Simulation summary

scalar-relativistic LDA gives the sulfur–tellurium neutral-atom pair in isolation (ΔE = E_pair − ΣE_atom, lowest electronic state identified) (remark: not checked against measurements; the basis may hold a barely bound electron too tightly) a pair potential V(r) at r = 0.4 Å of 2782.5 eV.
scalar-relativistic PBE0 predicts that an isolated pair of neutral Mn and Zn atoms (lowest electronic state found, relative to the separate atoms) (remark: not checked against measurements) has a pair potential V(r) at r = 1.2 Å of 38.30 eV, a pair potential V(r) at r = 1.3 Å of 25.63 eV, a pair potential V(r) at r = 1.4 Å of 17.21 eV, a pair potential V(r) at r = 1.5 Å of 11.76 eV, a pair potential V(r) at r = 1.6 Å of 8.060 eV and a pair potential V(r) at r = 1.8 Å of 3.878 eV.
scalar-relativistic PBE0 predicts that an isolated pair of neutral Cu atoms (lowest electronic state found, relative to the separate atoms) (remark: not checked against measurements) has a pair potential V(r) at r = 1.2 Å of 33.14 eV, a pair potential V(r) at r = 1.3 Å of 19.94 eV, a pair potential V(r) at r = 1.4 Å of 11.56 eV, a pair potential V(r) at r = 1.5 Å of 6.307 eV, a pair potential V(r) at r = 1.6 Å of 2.999 eV and a pair potential V(r) at r = 1.8 Å of -0.367 eV.
scalar-relativistic LDA predicts that an isolated pair of neutral Pd and Sb atoms (lowest electronic state found, relative to the separate atoms) (remark: not checked against measurements) has a pair potential V(r) at r = 0.35 Å of 8886.0 eV, a pair potential V(r) at r = 0.4 Å of 6133.4 eV, a pair potential V(r) at r = 0.45 Å of 4433.4 eV, a pair potential V(r) at r = 0.5 Å of 3300.7 eV, a pair potential V(r) at r = 0.6 Å of 1876.4 eV and a pair potential V(r) at r = 0.7 Å of 1075.3 eV.
scalar-relativistic LDA gives the boron–calcium neutral-atom pair in isolation (ΔE = E_pair − ΣE_atom, lowest electronic state identified) (remark: not checked against measurements) a pair potential V(r) at r = 1.4 Å of 4.308 eV, a pair potential V(r) at r = 1.5 Å of 2.745 eV, a pair potential V(r) at r = 1.6 Å of 1.601 eV, a pair potential V(r) at r = 1.8 Å of -0.271 eV, a pair potential V(r) at r = 2 Å of -1.332 eV and a pair potential V(r) at r = 2.2 Å of -1.695 eV.
scalar-relativistic PBE0 predicts that an isolated pair of neutral Sb and Xe atoms (lowest electronic state found, relative to the separate atoms) (remark: not checked against measurements) has a pair potential V(r) at r = 3.75 Å of 0.061 eV and a pair potential V(r) at r = 4 Å of 0.021 eV.
scalar-relativistic ωB97M-V predicts that an isolated pair of neutral Cl and Zn atoms (lowest electronic state found, relative to the separate atoms) (remark: not checked against measurements) has a pair potential V(r) at r = 1.1 Å of 45.73 eV, a pair potential V(r) at r = 1.2 Å of 29.16 eV, a pair potential V(r) at r = 1.3 Å of 17.99 eV, a pair potential V(r) at r = 1.4 Å of 10.50 eV, a pair potential V(r) at r = 1.5 Å of 5.546 eV and a pair potential V(r) at r = 1.6 Å of 2.329 eV.
scalar-relativistic Hartree-Fock predicts that the silver–tellurium neutral-atom pair in isolation (ΔE = E_pair − ΣE_atom, lowest electronic state identified) (remark: not checked against measurements) has a pair potential V(r) at r = 1.4 Å of 49.18 eV, a pair potential V(r) at r = 1.5 Å of 32.04 eV, a pair potential V(r) at r = 1.6 Å of 20.85 eV, a pair potential V(r) at r = 1.8 Å of 8.536 eV, a pair potential V(r) at r = 2 Å of 2.983 eV and a pair potential V(r) at r = 2.2 Å of 0.467 eV.
scalar-relativistic Hartree-Fock gives the cesium–tungsten neutral-atom pair in isolation (ΔE = E_pair − ΣE_atom, lowest electronic state identified) (remark: not checked against measurements; lacks spin-orbit coupling, which matters here) a pair potential V(r) at r = 1.2 Å of 148.8 eV, a pair potential V(r) at r = 1.3 Å of 102.0 eV, a pair potential V(r) at r = 1.4 Å of 69.85 eV, a pair potential V(r) at r = 1.5 Å of 48.44 eV, a pair potential V(r) at r = 1.6 Å of 33.85 eV and a pair potential V(r) at r = 1.8 Å of 16.62 eV.
scalar-relativistic r2SCAN predicts that the germanium–palladium neutral-atom pair in isolation (ΔE = E_pair − ΣE_atom, lowest electronic state identified) (remark: not checked against measurements) has a pair potential V(r) at r = 1.3 Å of 36.60 eV, a pair potential V(r) at r = 1.4 Å of 21.31 eV, a pair potential V(r) at r = 1.5 Å of 11.61 eV, a pair potential V(r) at r = 1.6 Å of 5.501 eV, a pair potential V(r) at r = 1.8 Å of -0.648 eV and a pair potential V(r) at r = 2 Å of -2.752 eV.
scalar-relativistic PBE0 gives an isolated pair of neutral Ne and Os atoms (lowest electronic state found, relative to the separate atoms) (remark: not checked against measurements) a pair potential V(r) at r = 0.25 Å of 7264.4 eV, a pair potential V(r) at r = 0.3 Å of 4651.3 eV, a pair potential V(r) at r = 0.35 Å of 3097.0 eV, a pair potential V(r) at r = 0.4 Å of 2147.9 eV, a pair potential V(r) at r = 0.45 Å of 1535.1 eV and a pair potential V(r) at r = 0.5 Å of 1116.0 eV.
scalar-relativistic Hartree-Fock gives the chromium–rubidium neutral-atom pair in isolation (ΔE = E_pair − ΣE_atom, lowest electronic state identified) (remark: not checked against measurements) a pair potential V(r) at r = 1.2 Å of 59.32 eV, a pair potential V(r) at r = 1.3 Å of 40.98 eV, a pair potential V(r) at r = 1.4 Å of 28.80 eV, a pair potential V(r) at r = 1.5 Å of 20.48 eV, a pair potential V(r) at r = 1.6 Å of 14.67 eV and a pair potential V(r) at r = 1.8 Å of 7.755 eV.
scalar-relativistic Hartree-Fock predicts that the oxygen–silver neutral-atom pair in isolation (ΔE = E_pair − ΣE_atom, lowest electronic state identified) (remark: not checked against measurements) has a pair potential V(r) at r = 1.1 Å of 33.54 eV, a pair potential V(r) at r = 1.2 Å of 20.90 eV, a pair potential V(r) at r = 1.3 Å of 13.09 eV, a pair potential V(r) at r = 1.4 Å of 8.292 eV, a pair potential V(r) at r = 1.5 Å of 5.069 eV and a pair potential V(r) at r = 1.6 Å of 2.806 eV.
scalar-relativistic PBE0 gives the boron–cesium neutral-atom pair in isolation (ΔE = E_pair − ΣE_atom, lowest electronic state identified) (remark: not checked against measurements; the basis may hold a barely bound electron too tightly) a pair potential V(r) at r = 0.15 Å of 9030.2 eV and a pair potential V(r) at r = 0.45 Å of 819.1 eV.
scalar-relativistic MP2 gives the krypton–niobium neutral-atom pair in isolation (ΔE = E_pair − ΣE_atom, lowest electronic state identified) (remark: not checked against measurements) a pair potential V(r) at r = 1.5 Å of 27.23 eV, a pair potential V(r) at r = 1.6 Å of 18.52 eV, a pair potential V(r) at r = 1.8 Å of 8.454 eV, a pair potential V(r) at r = 2 Å of 3.576 eV, a pair potential V(r) at r = 2.2 Å of 1.371 eV and a pair potential V(r) at r = 2.4 Å of 0.439 eV.
scalar-relativistic ωB97M-V predicts that an isolated pair of neutral Si and Rh atoms (lowest electronic state found, relative to the separate atoms) (remark: not checked against measurements) has a pair potential V(r) at r = 1.8 Å of -3.119 eV and a pair potential V(r) at r = 2 Å of -3.905 eV.